Calculated properties

SnP (I4mm) | DFT (PBEsol) | c13 32.08 GPa | c33 75.76 GPa | c44 25.86 GPa | νH 0.252 | vL (polycrystal) 4.596 km/s | aggregate shear-wave velocity VS 2.645 km/s
Ag3RbTe2 (No. 164) | DFT (PBEsol) | c13 9.76 GPa | c33 11.52 GPa | c44 12.42 GPa | νH 0.249 | vL (polycrystal) 2.107 km/s | aggregate shear-wave velocity VS 1.218 km/s
NiPd5 (No. 123) | DFT (PBEsol) | c13 178.0 GPa | c33 249.0 GPa | c44 98.35 GPa | largest local magnetic moment (spin contribution) 0.906 μ_B | νH 0.350 | vL (polycrystal) 5.013 km/s
H2La2SSe (No. 164) | vdW-DF3-opt2 | c13 45.77 GPa | c33 126.7 GPa | c44 56.45 GPa | νH 0.221 | vL (polycrystal) 5.115 km/s | aggregate shear-wave velocity VS 3.062 km/s
Al2FeRh3 (No. 123) | DFT (PBEsol) | c13 171.1 GPa | c33 311.2 GPa | c44 128.4 GPa | largest local magnetic moment (spin contribution) 3.168 μ_B | νH 0.296 | vL (polycrystal) 6.297 km/s
Al2BGaN4 (No. 82) | SOGGA | c13 179.5 GPa | c33 335.4 GPa | c44 201.2 GPa | νH 0.246 | Vickers hardness (empirical model) 21.54 GPa | vL (polycrystal) 9.998 km/s
BiHf2Ir2Sb (No. 115) | DFT-LDA | c13 125.7 GPa | c33 259.6 GPa | c44 71.17 GPa | νH 0.320 | vL (polycrystal) 4.291 km/s | aggregate shear-wave velocity VS 2.209 km/s
GeAs4STe6 (P-3m1) | rVV10 | c13 26.04 GPa | c33 46.69 GPa | c44 27.11 GPa | νH 0.240 | vL (polycrystal) 3.585 km/s | aggregate shear-wave velocity VS 2.098 km/s
F2O3SnSr2 (No. 129) | DFT (PBEsol) | c13 58.58 GPa | c33 123.7 GPa | c44 14.75 GPa | νH 0.357 | vL (polycrystal) 4.871 km/s | aggregate shear-wave velocity VS 2.295 km/s
RbSbTe2 (R3m) | DFT (PBEsol) | c13 19.06 GPa | c33 48.79 GPa | c44 17.14 GPa | νH 0.275 | vL (polycrystal) 3.023 km/s | aggregate shear-wave velocity VS 1.684 km/s
Ti2V (P-3m1) | DFT (PBEsol) | c13 99.52 GPa | c33 203.6 GPa | c44 27.10 GPa | direction-averaged ωp 4.974 eV | basal-plane Drude plasma energy ħω_p 4.744 eV | unscreened plasma frequency along c 5.405 eV
Al2AuCuTe4 (No. 121) | DFT (PBEsol) | c13 47.82 GPa | c33 74.95 GPa | c44 28.89 GPa | νH 0.333 | vL (polycrystal) 3.761 km/s | aggregate shear-wave velocity VS 1.881 km/s
CuPtSr (No. 187) | DFT (PBEsol) | c13 44.19 GPa | c33 79.73 GPa | c44 29.60 GPa | direction-averaged ωp 4.615 eV | basal-plane Drude plasma energy ħω_p 5.104 eV | unscreened plasma frequency along c 3.432 eV
KScTe2 (No. 164) | DFT (PBEsol) | c13 18.73 GPa | c33 63.49 GPa | c44 19.87 GPa | νH 0.254 | vL (polycrystal) 3.649 km/s | aggregate shear-wave velocity VS 2.095 km/s
Cd3S4Se2Zn3 (No. 156) | DFT (PBEsol) | c13 43.65 GPa | c33 117.4 GPa | c44 18.47 GPa | νH 0.345 | vL (polycrystal) 4.348 km/s | aggregate shear-wave velocity VS 2.114 km/s
CuPd2 (No. 139) | r2SCAN meta-GGA | c13 159.4 GPa | c33 206.0 GPa | c44 88.17 GPa | νH 0.358 | vL (polycrystal) 4.788 km/s | aggregate shear-wave velocity VS 2.251 km/s